Relaxed structures from a DFT study of the reaction Cl* → Cl(g) (desorption of a radical) at a surface In atom on otherwise clean InAs(110)

They can include metastable forms and reference structures, such as a clean host or a free molecule. Learned potentials proposed many of the starting structures, and made any amorphous part.

A slab (As30ClH12In30, net moment 1 μB), relaxed in r2SCAN+rVV10 with the first 24 atoms held:
73
Lattice="12.9031 0 0 0 12.1652 0 0 0 25" pbc="T T F"
H 0 1.01 6
H 4.301 1.01 6
H 8.602 1.01 6
H 0 7.093 6
H 4.301 7.093 6
H 8.602 7.093 6
H 2.151 3.679 6.18
H 6.452 3.679 6.18
H 10.753 3.679 6.18
H 2.151 9.761 6.18
H 6.452 9.761 6.18
H 10.753 9.761 6.18
In 0 0 7.429
In 4.301 0 7.429
In 8.602 0 7.429
As 2.151 4.562 7.429
As 6.452 4.562 7.429
As 10.753 4.562 7.429
In 0 6.083 7.429
In 4.301 6.083 7.429
In 8.602 6.083 7.429
As 2.151 10.645 7.429
As 6.452 10.645 7.429
As 10.753 10.645 7.429
In 2.149 2.956 9.542
In 6.453 2.955 9.542
In 10.753 2.96 9.546
In 2.154 9.042 9.547
In 6.448 9.042 9.547
In 10.753 9.04 9.543
As -0.001 1.428 9.602
As 4.301 1.428 9.605
As 8.603 1.428 9.602
As 0.002 7.516 9.603
As 4.301 7.513 9.597
As 8.6 7.516 9.603
As 2.151 4.446 11.717
As 6.451 4.447 11.716
As 10.753 4.455 11.725
In 0.006 5.989 11.731
In 4.301 5.977 11.72
In 8.597 5.989 11.73
As 2.152 10.521 11.738
As 6.45 10.521 11.739
As 10.753 10.527 11.728
In 0.002 12.066 11.728
In 4.301 12.066 11.735
In 8.6 12.066 11.728
As 0.018 1.476 13.841
As 8.584 1.477 13.841
As 4.301 7.481 13.843
As 4.301 1.451 13.869
As 0.008 7.535 13.871
As 8.594 7.536 13.87
In 2.176 3.026 13.987
In 6.426 3.026 13.985
In 10.753 2.984 13.96
In 2.185 9.044 13.986
In 6.416 9.044 13.987
In 10.753 9.061 13.969
In 0.008 11.663 15.531
In 8.595 11.663 15.532
In 0.009 5.561 15.587
In 8.597 5.561 15.586
In 4.302 11.636 15.576
In 4.294 5.867 15.955
As 2.169 4.315 16.262
As 6.43 4.325 16.254
As 10.754 4.275 16.272
As 2.14 10.364 16.282
As 6.463 10.364 16.283
As 10.753 10.389 16.257
Cl 4.296 7.528 17.691
